Relaxed structures from a DFT study of Al on In's site at the In core of the 30° Shockley partial in InP (F-43m)

They can include metastable forms and reference structures, such as a clean host or a free molecule. Learned potentials proposed many of the starting structures, and made any amorphous part.

The defect in the dipole's cell (AlIn287P288, charge +2), relaxed in r2SCAN:
576
Lattice="22.3452 -20.4671 0.9988 21.172 20.4671 -0.9253 0 0 16.707" pbc="T T T"
P 13.005 9.785 -0.401
In 27.542 7.23 -0.254
P 27.513 9.78 -0.256
In 15.433 10.626 -0.274
In 29.912 10.633 -0.34
P 15.464 13.193 -0.254
P 17.894 6.389 -0.223
P 25.143 6.376 -0.189
In 20.312 7.228 -0.188
P 20.283 9.783 -0.208
In 22.696 10.629 -0.203
P 22.698 13.185 -0.167
In 17.89 14.037 -0.176
In 25.104 14.035 -0.202
P 22.819 2.968 -0.098
In 17.969 3.837 -0.149
In 25.218 3.824 -0.127
P 17.959 16.6 -0.083
P 25.128 16.589 -0.12
In 20.388 17.467 -0.063
In 15.86 0.441 0.039
In 22.951 0.416 0.042
P 13.523 -0.481 0.142
P 18.298 -3.833 0.209
In 20.705 -2.983 0.178
In 28.015 -2.974 0.248
In 13.55 -3.036 0.294
P 30.526 -7.234 0.399
P 32.967 -3.755 0.377
In 11.177 -6.568 0.481
In 32.944 -6.35 0.491
P 11.227 -4.054 0.493
P 8.741 -7.294 0.62
In 6.347 -3.01 0.735
In 35.412 -3.008 0.808
P 6.389 -0.447 0.87
In 4.056 0.466 0.989
P 42.943 -0.44 1.1
P 35.705 -0.438 1.179
In 40.556 0.433 1.165
P 4.404 3 1.241
In 6.858 3.828 1.304
In 35.959 3.942 1.446
P 6.92 6.385 1.422
In 33.541 0.723 1.522
P 35.978 6.47 1.537
P 9.974 -0.64 1.631
P 33.502 3.219 1.556
In 9.359 7.197 1.621
P 11.892 2.919 1.72
In 31.161 7.249 1.684
P 31.143 9.796 1.722
In 11.794 10.657 1.67
In 14.303 3.823 1.849
P 14.244 6.381 1.768
P 28.764 6.401 1.83
P 16.652 9.787 1.825
In 26.308 10.63 1.839
In 28.835 3.855 1.851
P 21.524 6.378 1.908
In 16.668 7.227 1.856
In 23.931 7.227 1.897
P 23.902 9.781 1.883
In 19.073 10.629 1.88
P 19.091 13.189 1.914
P 26.305 13.183 1.872
In 21.507 14.042 1.931
P 19.187 2.976 1.96
P 26.452 2.975 1.958
In 21.597 3.824 1.977
P 21.564 16.6 2.02
In 23.978 17.466 1.995
P 24.2 -0.437 2.129
P 31.405 -0.417 2.093
In 12.244 0.407 2.144
In 19.35 0.428 2.142
In 26.594 0.426 2.104
In 21.942 -16.613 2.241
P 16.951 -0.427 2.189
P 19.526 -17.477 2.284
P 22.007 -14.057 2.329
In 24.426 -13.207 2.338
In 22.001 -6.387 2.342
P 21.939 -3.832 2.27
In 17.104 -2.98 2.302
In 24.351 -2.99 2.281
In 17.219 -13.171 2.381
P 17.205 -10.626 2.419
P 24.449 -10.647 2.372
In 19.617 -9.783 2.371
In 26.87 -9.804 2.42
P 19.588 -7.23 2.358
P 26.866 -7.239 2.392
In 14.753 -6.404 2.444
P 14.71 -3.849 2.408
P 29.259 -3.821 2.371
In 31.687 -2.981 2.427
In 29.287 -6.394 2.468
In 9.963 -3.105 2.475
P 31.725 -10.692 2.567
In 12.375 -9.82 2.557
P 12.358 -7.274 2.604
P 34.16 -7.228 2.607
In 7.534 -6.44 2.713
In 36.594 -6.413 2.823
P 7.56 -3.89 2.773
In 7.822 0.426 2.801
P 36.643 -3.838 2.907
In 39.092 -3.008 3.003
P 2.966 -0.441 3.097
P 39.286 -0.443 3.219
In 0.582 0.436 3.154
In 36.93 0.484 3.299
P 8.133 2.925 3.377
P 37.072 3.027 3.536
In 10.592 3.719 3.748
P 10.584 6.305 3.732
In 34.784 7.278 3.652
In 32.331 3.947 3.755
P 32.367 6.471 3.785
In 13.001 7.206 3.839
P 13.005 9.782 3.778
In 29.93 10.644 3.817
In 27.547 7.244 3.92
P 27.526 9.794 3.916
In 15.429 10.634 3.903
P 15.452 13.204 3.925
P 15.529 2.969 3.974
P 29.998 3.005 3.974
In 17.955 3.818 4.033
In 25.225 3.83 4.038
P 17.888 6.375 3.956
P 25.151 6.382 3.982
In 20.306 7.222 3.991
P 20.286 9.78 3.97
In 22.699 10.633 3.976
P 22.715 13.192 4.009
In 17.881 14.039 4.001
In 25.124 14.05 3.975
P 22.827 2.972 4.069
P 17.937 16.603 4.092
P 25.189 16.612 4.055
In 20.364 17.463 4.114
P 27.79 -0.45 4.22
P 20.59 -0.435 4.215
In 15.663 0.425 4.24
In 22.98 0.422 4.201
In 30.145 0.473 4.158
P 23.126 -17.474 4.329
In 25.551 -16.614 4.337
In 18.329 -16.602 4.374
P 25.626 -14.058 4.432
In 20.805 -13.199 4.422
P 23.213 -7.238 4.439
In 18.381 -6.391 4.449
P 18.323 -3.838 4.382
P 25.577 -3.841 4.389
In 20.724 -2.987 4.352
In 27.996 -3.003 4.436
P 13.223 -0.437 4.37
P 18.388 -14.048 4.462
In 28.052 -13.216 4.502
P 28.087 -10.652 4.521
P 20.815 -10.642 4.459
In 16.004 -9.793 4.521
In 23.231 -9.797 4.457
P 15.977 -7.245 4.516
In 25.632 -6.402 4.469
In 13.477 -2.987 4.474
P 13.603 -10.654 4.614
In 30.514 -9.813 4.636
P 30.524 -7.234 4.578
P 32.97 -3.764 4.578
In 11.115 -6.361 4.665
In 32.946 -6.361 4.674
P 11.059 -3.771 4.685
P 8.738 -7.27 4.788
In 6.435 -3.003 4.904
In 35.418 -3.008 5.002
P 6.732 -0.443 4.995
In 4.288 0.424 5.132
P 42.852 -0.442 5.272
In 40.468 0.439 5.339
P 35.697 -0.441 5.374
P 4.44 2.979 5.408
In 6.882 3.811 5.462
P 6.931 6.374 5.585
In 35.974 3.932 5.675
P 35.975 6.464 5.737
In 9.363 7.197 5.79
In 11.794 10.658 5.848
In 33.537 0.675 5.886
P 11.843 2.885 5.928
P 33.549 3.159 5.864
In 31.14 7.291 5.885
P 31.135 9.83 5.9
In 14.276 3.792 6.038
P 14.231 6.358 5.95
P 28.756 6.404 6.006
In 16.657 7.216 6.031
P 16.648 9.78 5.998
In 26.31 10.622 6.015
P 19.197 2.976 6.133
P 26.412 2.968 6.142
In 28.784 3.858 6.068
P 21.529 6.375 6.083
In 23.936 7.221 6.073
P 23.904 9.775 6.059
In 19.071 10.626 6.054
P 19.092 13.187 6.083
P 26.301 13.174 6.054
In 21.509 14.043 6.101
In 21.608 3.822 6.15
P 21.569 16.603 6.182
In 23.982 17.476 6.15
P 16.973 -0.435 6.286
P 24.163 -0.447 6.31
P 31.364 -0.446 6.281
In 19.367 0.426 6.277
In 26.548 0.418 6.287
In 21.917 -16.613 6.417
P 19.495 -17.475 6.457
P 21.996 -14.057 6.506
In 24.414 -13.203 6.517
P 24.442 -10.645 6.548
P 19.583 -7.233 6.543
In 21.996 -6.393 6.524
P 14.712 -3.855 6.534
P 21.93 -3.838 6.455
In 17.105 -2.986 6.457
In 24.34 -2.998 6.462
In 17.216 -13.174 6.568
P 17.204 -10.627 6.607
In 19.615 -9.786 6.554
In 26.865 -9.808 6.601
P 26.86 -7.245 6.57
In 14.76 -6.407 6.602
P 29.244 -3.835 6.556
In 31.672 -3.003 6.628
In 12.106 0.4 6.566
P 31.726 -10.693 6.742
In 12.377 -9.819 6.695
P 12.362 -7.275 6.693
In 29.282 -6.406 6.651
P 34.159 -7.23 6.791
In 7.531 -6.459 6.898
In 9.929 -3.105 6.915
In 36.589 -6.401 7.009
P 7.531 -3.912 6.992
P 36.631 -3.827 7.108
In 39.082 -3.004 7.187
P 2.987 -0.428 7.18
In 7.681 0.442 7.227
In 0.591 0.436 7.261
P 39.263 -0.443 7.417
In 36.891 0.465 7.556
P 8.09 2.961 7.578
P 9.933 -0.632 7.741
P 37.084 3.013 7.751
In 34.766 7.305 7.843
In 10.561 3.739 7.944
P 10.575 6.319 7.91
In 32.323 3.956 8.005
P 32.352 6.487 7.962
In 12.997 7.21 8.016
P 13.005 9.785 7.955
In 29.912 10.637 8.005
P 15.562 2.975 8.148
P 29.984 3.002 8.15
P 17.897 6.388 8.13
In 27.544 7.228 8.109
P 20.286 9.782 8.145
P 27.515 9.778 8.098
In 15.432 10.632 8.077
P 15.461 13.2 8.096
In 17.975 3.836 8.205
In 25.213 3.819 8.236
P 25.145 6.372 8.164
In 20.315 7.226 8.167
In 22.699 10.627 8.151
P 22.7 13.183 8.185
In 17.889 14.04 8.173
In 25.107 14.033 8.151
P 25.129 16.588 8.231
In 30.105 0.462 8.332
P 22.814 2.965 8.255
P 17.957 16.602 8.26
In 20.385 17.469 8.284
P 27.747 -0.454 8.381
P 20.545 -0.432 8.401
In 15.864 0.442 8.394
In 22.949 0.413 8.389
P 23.124 -17.476 8.491
In 25.554 -16.619 8.494
In 20.705 -2.983 8.53
P 13.526 -0.48 8.496
In 18.328 -16.608 8.569
P 18.39 -14.054 8.645
P 25.627 -14.063 8.597
In 20.802 -13.202 8.604
P 20.816 -10.646 8.637
In 23.231 -9.802 8.637
P 23.211 -7.245 8.616
In 18.367 -6.385 8.629
In 25.628 -6.406 8.648
P 18.298 -3.829 8.562
P 25.568 -3.849 8.566
In 13.552 -3.034 8.647
In 27.981 -3.001 8.617
In 28.058 -13.232 8.669
P 28.087 -10.665 8.695
In 15.99 -9.783 8.701
P 15.958 -7.231 8.698
P 13.577 -10.615 8.795
In 30.513 -9.82 8.813
P 30.524 -7.242 8.758
In 11.179 -6.566 8.834
P 11.229 -4.052 8.846
P 32.974 -3.765 8.762
In 32.944 -6.354 8.856
P 8.742 -7.291 8.968
In 6.349 -3.015 9.087
In 35.412 -2.928 9.198
P 6.39 -0.451 9.22
In 4.057 0.464 9.336
P 42.929 -0.436 9.433
In 40.536 0.43 9.492
P 35.576 -0.379 9.589
P 4.404 2.998 9.591
In 6.858 3.827 9.656
P 6.92 6.384 9.775
In 35.917 3.908 9.87
P 35.972 6.45 9.904
P 9.974 -0.641 9.985
In 9.358 7.196 9.975
In 11.793 10.659 10.026
P 11.894 2.919 10.073
P 33.51 3.151 10.07
P 14.245 6.38 10.122
In 31.139 7.299 10.068
P 31.134 9.837 10.084
In 14.305 3.822 10.202
P 28.762 6.39 10.19
In 16.669 7.227 10.207
P 16.653 9.787 10.174
P 23.906 9.778 10.238
In 19.074 10.63 10.231
In 26.312 10.628 10.195
P 26.306 13.182 10.226
P 19.193 2.977 10.317
P 26.428 2.966 10.329
In 21.606 3.821 10.338
In 28.814 3.837 10.272
P 21.528 6.375 10.263
In 23.937 7.222 10.255
P 19.091 13.19 10.263
In 21.507 14.043 10.281
In 23.977 17.466 10.345
P 31.267 -0.457 10.397
P 21.564 16.601 10.367
P 16.956 -0.425 10.544
P 24.17 -0.447 10.485
In 12.245 0.407 10.498
In 19.357 0.428 10.498
In 26.559 0.414 10.469
P 19.507 -17.481 10.641
In 21.925 -16.619 10.594
P 21.927 -3.839 10.624
In 24.336 -2.998 10.638
P 22 -14.063 10.683
In 17.206 -13.18 10.744
In 24.42 -13.215 10.692
P 24.441 -10.656 10.726
In 19.613 -9.789 10.727
P 26.852 -7.256 10.747
P 19.584 -7.235 10.712
In 21.995 -6.394 10.698
P 29.226 -3.851 10.73
In 17.107 -2.977 10.656
In 33.495 0.69 10.714
P 17.203 -10.631 10.775
In 26.863 -9.817 10.775
In 14.756 -6.398 10.8
In 29.272 -6.412 10.826
P 14.713 -3.844 10.762
In 9.963 -3.105 10.829
In 31.639 -2.969 10.777
P 31.726 -10.693 10.922
In 12.377 -9.809 10.918
P 12.36 -7.263 10.96
P 34.163 -7.228 10.967
In 7.537 -6.446 11.069
P 7.561 -3.894 11.127
In 36.594 -6.402 11.175
In 7.819 0.424 11.153
P 36.654 -3.835 11.26
In 39.104 -3.009 11.356
P 2.965 -0.441 11.442
In 0.579 0.435 11.491
P 39.35 -0.456 11.567
In 36.968 0.391 11.66
P 8.133 2.924 11.729
P 37.067 2.968 11.926
In 34.776 7.284 12.009
In 10.592 3.719 12.101
P 10.583 6.304 12.085
P 13.006 9.781 12.132
In 32.37 3.999 12.212
P 32.35 6.52 12.152
In 13 7.205 12.192
In 29.93 10.647 12.194
P 15.53 2.97 12.328
P 30.038 2.967 12.338
P 17.888 6.376 12.308
P 25.156 6.378 12.343
In 20.307 7.223 12.344
In 27.554 7.242 12.281
P 20.286 9.781 12.322
P 27.527 9.793 12.275
In 15.431 10.63 12.253
In 22.699 10.633 12.327
P 15.457 13.197 12.27
In 25.123 14.051 12.328
P 22.834 2.972 12.436
In 17.956 3.818 12.387
In 25.235 3.825 12.42
P 22.713 13.193 12.361
In 17.883 14.035 12.353
P 17.947 16.595 12.445
P 25.187 16.613 12.408
In 30.122 0.394 12.523
In 20.37 17.46 12.466
P 27.741 -0.457 12.585
P 20.593 -0.435 12.576
In 15.665 0.425 12.594
In 22.985 0.421 12.57
P 23.125 -17.476 12.674
In 18.299 -16.62 12.742
In 25.55 -16.616 12.686
P 25.562 -3.852 12.744
P 18.323 -3.837 12.738
In 20.724 -2.987 12.709
P 13.225 -0.436 12.724
P 18.387 -14.062 12.817
P 25.627 -14.059 12.784
In 20.799 -13.206 12.777
P 20.811 -10.648 12.814
In 23.227 -9.802 12.811
P 23.206 -7.245 12.794
In 18.382 -6.39 12.804
In 25.624 -6.409 12.823
In 13.478 -2.986 12.829
In 27.975 -3.003 12.789
In 28.053 -13.216 12.855
P 28.089 -10.652 12.875
In 16.006 -9.79 12.875
P 15.978 -7.242 12.871
P 30.531 -7.231 12.931
P 32.985 -3.736 12.912
P 13.606 -10.647 12.97
In 30.517 -9.808 12.99
In 11.115 -6.358 13.023
In 32.947 -6.328 13.023
P 11.059 -3.768 13.04
P 8.737 -7.267 13.152
In 6.433 -3.005 13.257
P 6.728 -0.444 13.347
In 35.448 -2.97 13.356
In 4.283 0.424 13.483
In 33.581 0.715 13.534
P 42.887 -0.447 13.626
In 40.511 0.433 13.685
P 35.82 -0.455 13.794
P 4.44 2.979 13.759
In 6.881 3.811 13.814
P 6.931 6.374 13.939
In 35.916 3.914 14.033
P 35.98 6.452 14.081
In 9.363 7.198 14.143
In 11.793 10.662 14.198
P 11.842 2.884 14.281
P 33.505 3.159 14.347
P 14.23 6.357 14.303
In 31.149 7.274 14.272
P 31.138 9.816 14.276
In 14.274 3.792 14.391
In 28.852 3.844 14.419
P 21.527 6.377 14.437
P 28.761 6.395 14.364
In 16.656 7.215 14.383
In 23.935 7.224 14.426
P 16.648 9.778 14.35
P 23.902 9.778 14.413
In 19.07 10.625 14.408
In 26.307 10.624 14.369
P 19.092 13.187 14.439
P 26.298 13.176 14.408
P 19.195 2.976 14.489
P 26.459 2.975 14.516
In 21.604 3.823 14.508
In 21.508 14.043 14.455
P 21.569 16.602 14.539
In 23.982 17.476 14.506
P 16.974 -0.436 14.642
P 31.492 -0.378 14.604
In 19.367 0.427 14.635
P 24.178 -0.44 14.683
In 26.567 0.424 14.664
P 19.514 -17.478 14.805
In 21.928 -16.612 14.768
P 21.933 -3.835 14.812
In 17.104 -2.987 14.813
In 24.344 -2.993 14.819
P 22.002 -14.056 14.858
In 17.214 -13.179 14.917
In 24.418 -13.2 14.869
P 24.446 -10.642 14.902
In 19.615 -9.786 14.908
P 19.585 -7.233 14.898
P 26.866 -7.238 14.922
In 21.997 -6.391 14.879
P 14.712 -3.856 14.889
P 29.26 -3.82 14.895
In 31.674 -2.918 14.933
In 12.104 0.4 14.919
P 17.205 -10.63 14.959
In 12.375 -9.82 15.05
In 26.869 -9.802 14.954
P 12.361 -7.276 15.049
In 14.759 -6.409 14.957
In 29.288 -6.389 14.996
P 31.727 -10.692 15.095
P 34.161 -7.224 15.136
In 7.529 -6.456 15.258
P 7.528 -3.91 15.348
In 9.927 -3.104 15.269
In 36.598 -6.419 15.358
P 36.658 -3.853 15.445
In 39.102 -3.008 15.541
P 2.992 -0.428 15.54
In 0.598 0.436 15.625
In 7.678 0.442 15.58
P 39.356 -0.455 15.785
In 37.002 0.463 15.849
P 8.088 2.961 15.932
P 9.931 -0.631 16.094
P 37.121 3.009 16.077
In 34.743 7.269 16.171
In 10.56 3.739 16.297
Al 32.363 3.946 16.293
P 10.574 6.319 16.264
P 32.361 6.325 16.313
In 12.996 7.21 16.368
P 15.557 2.975 16.501
P 30.16 3.069 16.498
In 30.213 0.506 16.626
P 27.843 -0.415 16.747
P 23.131 -17.475 16.845
In 25.559 -16.617 16.847
P 20.547 -0.431 16.759
In 18.354 -16.602 16.911
P 25.596 -3.826 16.919
P 25.63 -14.06 16.95
P 18.401 -14.048 16.993
In 20.812 -13.195 16.955
In 28.06 -13.227 17.022
P 28.09 -10.66 17.048
P 20.824 -10.639 16.99
In 23.239 -9.791 16.99
P 23.224 -7.232 16.97
In 18.362 -6.39 16.982
In 25.642 -6.388 16.998
P 13.565 -10.645 17.144
In 15.978 -9.799 17.05
P 15.953 -7.243 17.051
In 30.515 -9.814 17.164
